Relaxed structures from a DFT study of W substituting for Ru at the coincidence interface of RuAl(110) with Si-terminated 3C-SiC(111)

They can include metastable forms and reference structures, such as a clean host or a free molecule. Learned potentials proposed many of the starting structures, and made any amorphous part.

A periodic cell (Al78C80Ru77Si80W), relaxed in r2SCAN with the first 66 atoms held:
316
Lattice="-8.9482 8.4365 0 -5.9655 -12.6547 0 -0.5415 -0.1772 22.9711" pbc="T T T"
Si -8.289 -10.577 20.204
Si -5.266 -9.76 20.234
Si -10.53 -8.459 20.198
Si -4.512 -6.818 20.2
Si -12.781 -6.377 20.186
Si -9.772 -5.571 20.23
Si -6.78 -4.674 20.187
Si -14.988 -4.277 20.176
Si -3.815 -3.89 20.176
Si -11.979 -3.455 20.225
Si -9.026 -2.583 20.207
Si -6.049 -1.75 20.206
Si -3.044 -0.958 20.249
Si -11.249 -0.465 20.199
Si -8.294 0.38 20.213
Si -5.274 1.254 20.211
Si -10.504 2.497 20.154
Si -7.533 3.328 20.23
Si -9.776 5.386 20.202
Si -7.515 -7.658 20.253
C -7.003 -9.369 20.807
C -9.242 -7.257 20.842
C -3.278 -5.556 20.793
C -11.516 -5.171 20.834
C -8.513 -4.281 20.769
C -5.529 -3.414 20.829
C -2.553 -2.675 20.818
C -10.742 -2.168 20.755
C -12.961 -0.067 20.777
C -10.011 0.809 20.804
C -7.011 1.589 20.839
C -9.258 3.713 20.79
C -6.299 4.602 20.774
C -8.579 6.693 20.828
C -6.235 -6.356 20.936
C -13.73 -3.068 20.883
C -7.768 -1.312 20.882
C -4.812 -0.457 20.858
C -1.851 0.372 20.894
C -4.04 2.533 20.858
Ru -6.372 -0.106 22.499
Ru -6.388 -4.475 22.636
Ru -15.377 -4.432 22.608
Ru -3.488 -0.151 22.619
Ru -9.481 -8.559 22.699
Ru -6.478 -8.618 22.744
Ru -3.326 -4.41 22.695
Ru -9.369 -4.341 22.678
Ru -9.439 -0.077 22.74
Al -11.008 1.851 22.734
Al -10.937 -6.439 22.801
Ru -12.351 -4.352 22.76
Al -4.968 -2.362 22.795
Al -2.024 -2.256 22.817
Al -10.909 -2.214 22.808
Al -7.884 -2.237 22.832
Al -7.847 1.945 22.787
Ru -6.439 4.141 22.818
Al -7.944 6.161 22.79
Al -7.885 -10.7 22.891
Al -7.975 -6.51 22.857
Al -4.991 -6.472 22.894
Al -13.923 -2.303 22.874
Ru -12.575 -0.149 22.872
Al -4.851 2.02 22.853
Ru -9.382 3.953 22.886
Al -7.365 -4.18 1.831
Al -4.385 -4.202 1.836
Ru -5.876 -2.083 1.836
Ru -8.896 2.184 1.82
Ru -8.882 6.325 1.836
Ru -5.9 -10.543 1.909
Al -10.316 -8.407 1.903
Al -7.41 -8.407 1.863
Ru -11.856 -6.3 1.897
Ru -8.894 -6.266 1.889
Ru -5.914 -6.3 1.93
Al -13.355 -4.199 1.9
Al -10.4 -4.167 1.91
Ru -11.869 -2.055 1.889
Ru -8.865 -2.083 1.859
Ru -2.93 -2.061 1.864
Al -10.327 0.022 1.906
Al -7.371 0.03 1.86
Al -4.417 0.023 1.851
Al -1.392 0.004 1.888
Ru -11.862 2.106 1.903
Ru -5.875 2.13 1.853
Ru -2.891 2.1 1.905
Al -4.472 -8.417 1.986
Al -10.449 4.258 1.953
Al -7.348 4.251 1.988
Al -7.361 -10.536 4.029
Ru -8.857 -8.416 3.986
Ru -5.915 -8.417 4.022
Al -10.366 -6.299 4.01
Al -7.389 -6.293 4.015
Al -4.401 -6.306 4.035
Ru -14.837 -4.208 3.997
Ru -11.872 -4.193 4
Ru -8.869 -4.181 3.966
Ru -5.879 -4.183 3.961
Ru -2.936 -4.194 4.004
Al -13.353 -2.079 4.032
Al -10.373 -2.073 3.994
Al -7.375 -2.074 3.983
Al -4.389 -2.077 4.005
Al -1.418 -2.09 4
Ru -11.854 0.036 4.018
Ru -8.869 0.04 3.977
Ru -5.888 0.024 3.96
Ru -2.9 0.016 3.987
Al -10.36 2.139 4.01
Al -7.403 2.139 3.976
Al -4.398 2.128 4
Ru -8.894 4.241 4.001
Ru -5.871 4.239 3.992
Al -7.398 6.341 3.995
Al -7.383 -4.182 6.046
Al -10.361 -8.411 6.072
Al -7.368 -8.416 6.111
Al -4.404 -8.401 6.118
Ru -11.876 -6.29 6.104
Ru -8.858 -6.299 6.104
Ru -5.889 -6.296 6.148
Al -13.366 -4.185 6.109
Al -10.359 -4.186 6.055
Al -4.385 -4.19 6.118
Ru -11.856 -2.066 6.142
Ru -8.887 -2.071 6.089
Ru -5.875 -2.091 6.103
Ru -2.882 -2.092 6.147
Al -10.362 0.039 6.106
Al -7.382 0.026 6.076
Al -4.384 0.015 6.069
Al -1.405 0.018 6.114
Ru -8.881 2.15 6.141
Ru -5.908 2.128 6.081
Ru -2.893 2.118 6.099
Al -10.379 4.244 6.118
Al -7.381 4.242 6.057
Ru -8.875 6.34 6.147
Ru -5.879 -10.519 6.162
Ru -11.85 2.153 6.152
Ru -8.876 -4.189 8.139
Al -7.399 -2.076 8.131
Al -4.421 2.129 8.097
Al -7.386 -10.534 8.234
Ru -8.867 -8.422 8.16
Al -10.344 -6.303 8.152
Ru -14.836 -4.209 8.247
Ru -11.831 -4.185 8.168
Ru -5.928 -4.23 8.181
Al -4.366 -2.12 8.233
Al -10.374 -2.041 8.231
Ru -5.855 0.003 8.152
Ru -2.911 -0.015 8.234
Ru -11.863 0.094 8.246
Ru -8.866 0.057 8.205
Al -7.346 2.129 8.24
Ru -8.838 4.253 8.21
Ru -5.918 4.268 8.155
Ru -5.883 -8.371 8.258
Al -7.408 -6.322 8.273
Al -4.398 -6.284 8.284
Ru -2.883 -4.169 8.307
Al -13.309 -2.059 8.279
Al -1.384 -2.08 8.333
Al -10.35 2.154 8.312
Al -7.387 6.388 8.291
Al -10.388 -8.399 10.103
Al -7.43 -8.494 10.195
Al -7.5 -4.184 10.184
Al -4.568 -4.243 10.176
Al -13.23 -4.108 10.191
Al -10.298 -4.08 10.194
Al -7.256 0.042 10.192
Al -10.39 0.097 10.239
Al -10.163 4.167 10.233
Al -7.33 4.271 10.205
Al -4.405 -8.419 10.289
Ru -11.792 -6.297 10.35
Ru -5.95 -2.1 10.253
Ru -8.833 -2.04 10.294
Al -4.41 -0.117 10.275
Al -1.483 0.066 10.262
Ru -5.697 2.097 10.328
Ru -2.989 2.122 10.327
Ru -5.868 -10.525 10.358
Ru -9.025 -6.291 10.372
Ru -11.797 -2.044 10.456
Ru -8.736 2.068 10.531
Ru -11.941 2.24 10.639
Ru -6.068 -6.295 10.825
W -2.875 -2.335 10.782
Ru -8.79 6.583 10.797
Si -10.412 2.402 12.542
Si -8.309 -10.534 12.604
Si -5.372 -9.772 12.585
Si -4.519 -6.832 12.619
Si -12.754 -6.391 12.553
Si -9.763 -5.517 12.576
Si -15.021 -4.202 12.632
Si -3.881 -3.817 12.645
Si -12.009 -3.301 12.618
Si -9.051 -2.542 12.625
Si -6.071 -1.663 12.581
Si -11.324 -0.591 12.637
Si -5.365 1.322 12.631
Si -7.632 3.241 12.615
Si -9.845 5.417 12.635
Si -10.584 -8.505 12.672
Si -7.603 -7.583 12.653
Si -6.802 -4.636 12.686
Si -3.132 -0.749 12.693
Si -8.339 0.476 12.654
C -6.298 -6.358 13.206
C -3.29 -5.527 13.155
C -11.526 -5.069 13.192
C -2.624 -2.519 13.198
C -6.364 4.569 13.248
C -8.553 6.706 13.172
C -7.079 -9.277 13.286
C -9.331 -7.216 13.287
C -8.539 -4.246 13.285
C -5.574 -3.382 13.299
C -13.763 -2.993 13.306
C -7.798 -1.256 13.265
C -4.856 -0.385 13.3
C -13.048 -0.081 13.273
C -1.83 0.431 13.299
C -10.084 0.736 13.307
C -4.074 2.508 13.349
C -9.335 3.756 13.299
C -10.74 -2.178 13.407
C -7.071 1.648 13.387
Si -3.305 -5.545 15.114
Si -11.529 -5.096 15.122
Si -2.609 -2.55 15.14
Si -6.329 4.587 15.15
Si -8.553 6.699 15.128
Si -7.067 -9.301 15.173
Si -9.302 -7.213 15.181
Si -6.294 -6.373 15.159
Si -8.544 -4.25 15.17
Si -5.57 -3.397 15.171
Si -13.77 -2.991 15.176
Si -10.768 -2.16 15.232
Si -7.803 -1.282 15.166
Si -4.837 -0.42 15.178
Si -13.029 -0.061 15.162
Si -1.837 0.409 15.181
Si -10.051 0.773 15.178
Si -7.061 1.654 15.222
Si -4.07 2.504 15.212
Si -9.313 3.751 15.167
C -5.044 -5.111 15.74
C -11.052 4.185 15.749
C -6.553 -10.996 15.802
C -8.784 -8.889 15.831
C -5.804 -8.057 15.794
C -11.044 -6.79 15.768
C -8.031 -5.954 15.777
C -13.275 -4.699 15.759
C -10.277 -3.865 15.819
C -7.295 -2.986 15.796
C -4.322 -2.13 15.782
C -12.519 -1.742 15.814
C -1.339 -1.311 15.757
C -9.523 -0.893 15.83
C -6.555 -0.037 15.836
C -3.565 0.806 15.826
C -11.785 1.213 15.773
C -8.812 2.061 15.801
C -5.81 2.919 15.822
C -8.06 5.014 15.772
Si -6.549 -10.999 17.687
Si -8.781 -8.888 17.713
Si -5.794 -8.066 17.699
Si -11.035 -6.795 17.672
Si -8.029 -5.959 17.687
Si -5.046 -5.118 17.654
Si -13.265 -4.693 17.664
Si -10.274 -3.857 17.705
Si -7.291 -2.992 17.683
Si -4.314 -2.15 17.681
Si -12.508 -1.739 17.697
Si -1.335 -1.323 17.676
Si -9.523 -0.888 17.697
Si -6.549 -0.035 17.71
Si -3.563 0.803 17.707
Si -11.772 1.208 17.667
Si -8.79 2.056 17.683
Si -5.801 2.923 17.696
Si -11.038 4.17 17.656
Si -8.049 5.004 17.675
C -8.279 -10.594 18.325
C -5.288 -9.768 18.323
C -10.519 -8.472 18.303
C -7.513 -7.633 18.341
C -4.552 -6.798 18.302
C -12.778 -6.38 18.291
C -9.771 -5.553 18.319
C -6.774 -4.696 18.288
C -15.009 -4.267 18.29
C -3.818 -3.848 18.277
C -12.02 -3.445 18.313
C -9.012 -2.584 18.315
C -6.04 -1.732 18.321
C -3.066 -0.899 18.336
C -11.257 -0.473 18.293
C -8.28 0.37 18.325
C -5.289 1.231 18.328
C -10.528 2.476 18.272
C -7.537 3.31 18.313
C -9.783 5.422 18.289

A periodic cell (Al78C80Ru77Si80W), relaxed in r2SCAN with the first 66 atoms held:
316
Lattice="-8.9482 8.4365 0 -5.9655 -12.6547 0 -0.5415 -0.1772 22.9711" pbc="T T T"
Si -8.289 -10.577 20.204
Si -5.266 -9.76 20.234
Si -10.53 -8.459 20.198
Si -4.512 -6.818 20.2
Si -12.781 -6.377 20.186
Si -9.772 -5.571 20.23
Si -6.78 -4.674 20.187
Si -14.988 -4.277 20.176
Si -3.815 -3.89 20.176
Si -11.979 -3.455 20.225
Si -9.026 -2.583 20.207
Si -6.049 -1.75 20.206
Si -3.044 -0.958 20.249
Si -11.249 -0.465 20.199
Si -8.294 0.38 20.213
Si -5.274 1.254 20.211
Si -10.504 2.497 20.154
Si -7.533 3.328 20.23
Si -9.776 5.386 20.202
Si -7.515 -7.658 20.253
C -7.003 -9.369 20.807
C -9.242 -7.257 20.842
C -3.278 -5.556 20.793
C -11.516 -5.171 20.834
C -8.513 -4.281 20.769
C -5.529 -3.414 20.829
C -2.553 -2.675 20.818
C -10.742 -2.168 20.755
C -12.961 -0.067 20.777
C -10.011 0.809 20.804
C -7.011 1.589 20.839
C -9.258 3.713 20.79
C -6.299 4.602 20.774
C -8.579 6.693 20.828
C -6.235 -6.356 20.936
C -13.73 -3.068 20.883
C -7.768 -1.312 20.882
C -4.812 -0.457 20.858
C -1.851 0.372 20.894
C -4.04 2.533 20.858
Ru -6.372 -0.106 22.499
Ru -6.388 -4.475 22.636
Ru -15.377 -4.432 22.608
Ru -3.488 -0.151 22.619
Ru -9.481 -8.559 22.699
Ru -6.478 -8.618 22.744
Ru -3.326 -4.41 22.695
Ru -9.369 -4.341 22.678
Ru -9.439 -0.077 22.74
Al -11.008 1.851 22.734
Al -10.937 -6.439 22.801
Ru -12.351 -4.352 22.76
Al -4.968 -2.362 22.795
Al -2.024 -2.256 22.817
Al -10.909 -2.214 22.808
Al -7.884 -2.237 22.832
Al -7.847 1.945 22.787
Ru -6.439 4.141 22.818
Al -7.944 6.161 22.79
Al -7.885 -10.7 22.891
Al -7.975 -6.51 22.857
Al -4.991 -6.472 22.894
Al -13.923 -2.303 22.874
Ru -12.575 -0.149 22.872
Al -4.851 2.02 22.853
Ru -9.382 3.953 22.886
Al -7.365 -4.186 1.831
Al -4.386 -4.2 1.84
Ru -5.876 -2.084 1.834
Ru -8.9 2.173 1.825
Ru -8.886 6.327 1.834
Ru -5.897 -10.546 1.909
Al -10.305 -8.411 1.903
Al -7.418 -8.411 1.861
Ru -11.859 -6.305 1.893
Ru -8.891 -6.272 1.897
Ru -5.91 -6.302 1.934
Al -13.354 -4.203 1.904
Al -10.391 -4.176 1.913
Ru -11.861 -2.064 1.884
Ru -8.863 -2.089 1.861
Ru -2.928 -2.058 1.867
Al -10.326 0.016 1.902
Al -7.368 0.025 1.862
Al -4.416 0.021 1.856
Al -1.397 0.007 1.895
Ru -11.859 2.11 1.903
Ru -5.878 2.125 1.853
Ru -2.893 2.097 1.911
Al -4.445 -8.42 1.953
Al -7.377 4.249 1.956
Al -10.446 4.258 1.952
Ru -5.92 4.23 3.928
Al -7.369 -10.536 4.043
Ru -8.859 -8.43 4.006
Ru -5.861 -8.429 3.952
Al -10.362 -6.315 4.016
Al -7.391 -6.317 4.029
Al -4.387 -6.302 4.042
Ru -14.845 -4.205 3.996
Ru -11.856 -4.206 3.994
Ru -8.858 -4.207 3.99
Ru -5.889 -4.195 3.963
Ru -2.931 -4.191 4
Al -13.331 -2.1 4.026
Al -10.369 -2.087 3.996
Al -7.369 -2.08 3.984
Al -4.394 -2.08 4.001
Al -1.417 -2.086 4.001
Ru -11.844 0.03 4.01
Ru -8.87 0.031 3.972
Ru -5.882 0.023 3.964
Ru -2.905 0.033 4.017
Al -10.36 2.136 4.013
Al -7.407 2.124 3.987
Al -4.399 2.127 4.012
Ru -8.894 4.238 4
Al -7.405 6.348 3.996
Al -10.549 -8.424 5.915
Al -7.174 -8.435 5.948
Al -4.382 -8.405 6.106
Ru -11.871 -6.295 6.104
Al -13.351 -4.202 6.091
Al -10.355 -4.209 6.064
Al -7.375 -4.206 6.068
Al -4.383 -4.198 6.106
Ru -11.848 -2.075 6.144
Ru -8.883 -2.091 6.086
Ru -5.874 -2.101 6.1
Ru -2.886 -2.091 6.145
Al -10.362 0.03 6.103
Al -7.39 0.014 6.07
Al -4.387 0.011 6.09
Al -1.406 0.016 6.124
Ru -8.88 2.143 6.144
Ru -5.901 2.104 6.103
Al -10.365 4.24 6.117
Al -7.387 4.231 6.076
Ru -8.874 6.334 6.144
Ru -5.861 -10.547 6.153
Ru -5.886 -6.296 6.15
Ru -11.84 2.149 6.152
Ru -8.85 -6.506 6.288
Ru -2.897 2.275 6.295
W -8.87 -8.441 7.935
Ru -8.87 -4.223 8.136
Al -7.411 -2.105 8.132
Ru -5.94 -8.389 8.244
Al -10.442 -6.21 8.217
Ru -14.804 -4.276 8.244
Ru -11.842 -4.167 8.175
Ru -5.888 -4.205 8.197
Al -10.366 -2.051 8.233
Al -4.358 -2.122 8.242
Ru -8.872 0.047 8.198
Ru -5.886 -0.047 8.164
Ru -2.907 -0.032 8.247
Ru -11.877 0.086 8.248
Al -4.534 2.002 8.223
Al -7.368 2.128 8.244
Ru -5.815 4.246 8.173
Ru -8.829 4.262 8.243
Al -7.238 -10.648 8.269
Al -4.396 -6.291 8.29
Ru -2.876 -4.189 8.271
Al -13.307 -2.068 8.287
Al -1.398 -2.106 8.332
Al -10.346 2.149 8.319
Al -7.349 6.346 8.291
Al -7.293 -6.241 8.354
Al -10.37 -8.483 10.181
Al -7.377 -8.497 10.238
Al -7.491 -4.183 10.184
Al -4.472 -4.197 10.161
Al -13.216 -4.138 10.203
Al -10.293 -4.102 10.194
Al -7.298 0.032 10.202
Al -10.381 0.075 10.235
Ru -2.875 2.129 10.225
Al -10.246 4.209 10.229
Al -7.33 4.265 10.208
Al -4.413 -8.443 10.284
Ru -8.825 -2.06 10.294
Ru -5.955 -2.1 10.262
Al -4.434 -0.064 10.282
Al -1.44 0.018 10.252
Ru -5.841 -10.56 10.384
Ru -11.765 -6.328 10.391
Ru -8.992 -6.349 10.355
Ru -5.807 2.096 10.382
Ru -11.785 -2.059 10.458
Ru -8.778 2.079 10.534
Ru -11.954 2.203 10.633
Ru -6.043 -6.262 10.79
Ru -2.876 -2.281 10.848
Ru -8.789 6.514 10.781
Si -10.409 2.406 12.531
Si -8.35 -10.516 12.567
Si -5.381 -9.757 12.597
Si -4.516 -6.819 12.607
Si -12.757 -6.387 12.576
Si -9.765 -5.528 12.573
Si -15.022 -4.181 12.626
Si -12.011 -3.294 12.62
Si -9.053 -2.542 12.623
Si -6.081 -1.651 12.58
Si -11.328 -0.58 12.639
Si -5.377 1.328 12.642
Si -7.617 3.249 12.627
Si -10.605 -8.486 12.703
Si -7.619 -7.565 12.658
Si -6.792 -4.629 12.676
Si -3.861 -3.775 12.652
Si -3.133 -0.771 12.704
Si -8.349 0.482 12.662
Si -9.819 5.434 12.666
C -3.288 -5.503 13.136
C -6.298 -6.35 13.206
C -11.525 -5.063 13.196
C -2.597 -2.515 13.213
C -8.545 6.729 13.177
C -7.097 -9.269 13.276
C -9.339 -7.209 13.313
C -8.536 -4.248 13.275
C -5.565 -3.366 13.289
C -13.764 -2.98 13.313
C -7.806 -1.251 13.269
C -4.854 -0.386 13.296
C -13.052 -0.068 13.275
C -1.844 0.441 13.273
C -10.091 0.743 13.313
C -9.329 3.76 13.298
C -6.375 4.581 13.284
C -10.742 -2.171 13.406
C -7.082 1.65 13.401
C -4.089 2.515 13.354
Si -3.307 -5.536 15.107
Si -11.528 -5.092 15.127
Si -8.551 6.709 15.137
Si -7.076 -9.294 15.165
Si -9.306 -7.208 15.195
Si -6.296 -6.369 15.156
Si -8.544 -4.249 15.165
Si -5.568 -3.391 15.168
Si -13.772 -2.983 15.179
Si -2.604 -2.545 15.161
Si -10.77 -2.155 15.231
Si -7.806 -1.277 15.167
Si -4.837 -0.417 15.18
Si -13.033 -0.055 15.161
Si -1.842 0.417 15.168
Si -10.054 0.779 15.181
Si -7.066 1.658 15.232
Si -4.077 2.51 15.213
Si -9.312 3.754 15.17
Si -6.335 4.594 15.171
C -5.045 -5.105 15.736
C -6.559 -10.99 15.795
C -8.79 -8.886 15.835
C -5.809 -8.053 15.792
C -11.047 -6.783 15.781
C -8.031 -5.948 15.782
C -13.274 -4.691 15.763
C -10.276 -3.86 15.817
C -7.295 -2.983 15.79
C -4.321 -2.126 15.784
C -12.52 -1.735 15.815
C -1.34 -1.3 15.758
C -9.526 -0.888 15.832
C -6.556 -0.035 15.837
C -3.567 0.81 15.823
C -11.789 1.221 15.77
C -8.816 2.065 15.808
C -5.814 2.923 15.831
C -11.051 4.188 15.75
C -8.067 5.022 15.781
Si -6.552 -10.996 17.684
Si -8.783 -8.886 17.714
Si -5.797 -8.064 17.697
Si -11.036 -6.791 17.678
Si -8.029 -5.956 17.689
Si -5.047 -5.115 17.652
Si -13.265 -4.689 17.667
Si -10.274 -3.854 17.705
Si -7.291 -2.991 17.681
Si -4.315 -2.148 17.684
Si -12.509 -1.735 17.696
Si -1.335 -1.317 17.678
Si -9.525 -0.885 17.698
Si -6.549 -0.033 17.711
Si -3.564 0.806 17.706
Si -11.774 1.213 17.666
Si -8.791 2.06 17.687
Si -5.803 2.925 17.701
Si -11.039 4.172 17.66
Si -8.052 5.008 17.681
C -8.28 -10.592 18.325
C -5.29 -9.766 18.321
C -10.52 -8.47 18.306
C -7.514 -7.631 18.341
C -4.554 -6.796 18.301
C -12.78 -6.377 18.295
C -9.771 -5.55 18.322
C -6.774 -4.694 18.288
C -15.009 -4.262 18.29
C -3.819 -3.846 18.277
C -12.019 -3.441 18.313
C -9.012 -2.581 18.314
C -6.041 -1.731 18.321
C -3.067 -0.897 18.336
C -11.259 -0.469 18.293
C -8.281 0.372 18.325
C -5.289 1.233 18.329
C -10.53 2.478 18.273
C -7.539 3.313 18.315
C -9.786 5.426 18.29
